Simulation summary

When Si (Fd-3m) with Ti on 1.56% of the Si sites (7.7×10²⁰ cm⁻³) (periodic array of neutral dopants, at the undoped r2SCAN lattice, no spin-orbit coupling) is calculated with LAK on r2SCAN geometries (remark: not checked against measurements), the mean energy of the Ti d level in the valence band (above the valence band edge) is -0.51 eV, the bottom of the Ti d level in the valence band (above the valence band edge) is -0.90 eV, the top of the Ti d level in the valence band (above the valence band edge) is -0.28 eV, the filling of the Ti d level in the valence band is 100 % and the share on Ti of the Ti d level in the valence band is 30 %.